Compound & Case & Theory & Remark & Result \\
\hline
amorphous In-Ga-Zn oxide (In:Ga:Zn = 3:1:1) & In atom (bonded to 6 O at 2.12 to 2.27 Å), defect-free, quenched sample 2 & r²SCAN with semicore states & such values missed their lab check, which had only other elements; a learned potential made the glass & quadrupole coupling C_Q of ¹¹⁵In -138 MHz \\
amorphous InGaZnO4 quenched at 270 K/ps & In atom (bonded to 6 O; 3.59 Å from the defect) at an O vacancy holding one H (charge +1; as H on metal; the missing O was bonded to 2 In, 1 Ga and 1 Zn; nearest metals Ga at 1.8 Å, In at 2.2 Å, In at 2.3 Å, Zn at 2.4 Å and In at 3.6 Å) & DFT-r2SCAN & such values missed their lab check, which had only other elements; a learned potential made the glass & quadrupole coupling C_Q of ¹¹⁵In 98 MHz; field-gradient asymmetry η 0.74 \\
amorphous In-Ga-O with In:Ga = 2:1 & In atom (neighbours O at 2.15, 2.21, 2.24, 2.34, 2.35 and 2.57 Å; H at 1.81 Å; nearest metal In at 2.89 Å; 1.81 Å from the defect) at interstitial H (charge -1; as H on metal; nearest metals In at 1.8 Å, In at 2.2 Å, In at 2.5 Å, In at 3.0 Å and In at 3.2 Å) & DFT-r2SCAN & such values missed their lab check, which had only other elements; a learned potential made the glass; usually not the lowest form at this charge; includes a lasting rearrangement of the glass & quadrupole coupling C_Q of ¹¹⁵In -254 MHz; field-gradient asymmetry η 0.75 \\
amorphous oxide with a metal composition of In:Ga:Zn = 3:1:2 & In atom (bonded to 6 O at 2.12 to 2.28 Å), defect-free quenched configuration #5 & LAK on r²SCAN geometries & such values missed their lab check, which had only other elements; a learned potential made the glass & quadrupole coupling C_Q of ¹¹⁵In -104 MHz \\
amorphous oxide with a metal composition of In:Ga:Zn = 2:2:1 & In atom (bonded to 6 O at 2.14 to 2.32 Å), defect-free quenched configuration #1 & DFT-r2SCAN & such values missed their lab check, which had only other elements; a learned potential made the glass & quadrupole coupling C_Q of ¹¹⁵In 122 MHz; field-gradient asymmetry η 0.67 \\
amorphous In-Zn-O with In:Zn = 1:3 & In atom (bonded to 5 O; 2.62 Å from the defect) at interstitial H (charge +1; as a hydroxyl; nearest metals Zn at 2.4 Å, Zn at 2.5 Å, Zn at 2.5 Å, Zn at 2.5 Å and In at 2.6 Å) & DFT-r2SCAN & such values missed their lab check, which had only other elements; a learned potential made the glass & quadrupole coupling C_Q of ¹¹⁵In 227 MHz; field-gradient asymmetry η 0.51 \\
amorphous oxide with a metal composition of In:Ga:Zn = 10:1:1 & In atom (bonded to 6 O; to 4 O without the defect; 2.56 Å from the defect) at interstitial H (charge -1; as a hydroxyl; nearest metals Zn at 2.5 Å, In at 2.6 Å, In at 2.6 Å, In at 3.0 Å and In at 3.3 Å) & LAK on r²SCAN geometries & such values missed their lab check, which had only other elements; a learned potential made the glass; it may ionize in a larger cell; metals trap two of the electrons, and in HSE06 such forms are almost never as stable as charge +1 & quadrupole coupling C_Q of ¹¹⁵In 374 MHz \\
amorphous In-Ga-Zn oxide (In:Ga:Zn = 1:2:1) & In atom (bonded to 5 O; to 6 O without the defect; 3.41 Å from the defect) at an O vacancy (charge +2; the missing O was bonded to 2 In and 1 Ga; nearest metals Ga at 2.0 Å, In at 2.0 Å, In at 2.9 Å, In at 3.4 Å and Ga at 3.5 Å) & DFT-r2SCAN & such values missed their lab check, which had only other elements; a learned potential made the glass; includes a lasting rearrangement of the glass & quadrupole coupling C_Q of ¹¹⁵In -276 MHz; field-gradient asymmetry η 0.42 \\
amorphous oxide with a metal composition of In:Ga:Zn = 2:1:2 & In atom (bonded to 5 O at 2.08 to 2.15 Å), defect-free quenched configuration #1 & HSE06 on r²SCAN geometries & such values missed their lab check, which had only other elements; a learned potential made the glass & quadrupole coupling C_Q of ¹¹⁵In 293 MHz \\
glassy In2O3 & In atom (bonded to 6 O at 2.09 to 2.27 Å), defect-free quenched configuration #4 & HSE06 on r²SCAN geometries & such values missed their lab check, which had only other elements; a learned potential made the glass & quadrupole coupling C_Q of ¹¹⁵In 186 MHz \\
amorphous oxide with a metal composition of In:Ga:Zn = 5:1:6 & In atom (bonded to 6 O; 3.86 Å from the defect) at an O vacancy holding two H (charge 0; as two H on metals; the missing O was bonded to 1 In, 1 Ga and 1 Zn; nearest metals Zn at 1.9 Å, Ga at 1.9 Å, In at 2.3 Å, Zn at 3.4 Å and Zn at 3.5 Å) & HSE06 on r²SCAN geometries & such values missed their lab check, which had only other elements; a learned potential made the glass & quadrupole coupling C_Q of ¹¹⁵In -108 MHz \\
amorphous oxide with a metal composition of In:Ga:Zn = 5:1:3 & In atom (bonded to 5 O; to 6 O without the defect; 2.33 Å from the defect) at an O vacancy (charge +2; the missing O was bonded to 2 In, 1 Ga and 1 Zn; nearest metals In at 2.3 Å, In at 2.3 Å, Zn at 2.5 Å, Ga at 2.9 Å and In at 3.3 Å) & DFT-r2SCAN & such values missed their lab check, which had only other elements; a learned potential made the glass; the structure isn't a minimum in HSE06; includes a lasting rearrangement of the glass & quadrupole coupling C_Q of ¹¹⁵In 216 MHz; field-gradient asymmetry η 0.68 \\